DFT results

Crystal; Case; Functional; Shortest adsorbate-to-substrate O–Rh bond distance [Å]
atomic O coadsorbed with 3.7 preadsorbed CHC per nm² on Rh(211); 1.07 nm² cell; rev-vdW-DF2; 1.98